Simulation summary

Within r2SCAN molecular dynamics, the recoil ejection of CuF from the surface of surface obtained by adding 6.1 F atoms per nm² to bare Cu(111) (outward-normal kick to the whole CuF group incl. shared ligands, 9 Cu-Cu and 2 F-Cu bonds to the surface, Cu 1.44 Å below the highest atom, 0.66 nm² cell, 0 K, single trajectory at 5.356 eV recoil) (remark: may be off, as the trajectory didn't conserve energy well) is found to have a magnetic moment within the CuF's atomic spheres (at 145.53 fs) of 0.00 μB, a magnetic moment within the CuF's atomic spheres (at 181.49 fs) of 0.00 μB and a magnetic moment within the CuF's atomic spheres (at 217.45 fs) of 0.00 μB.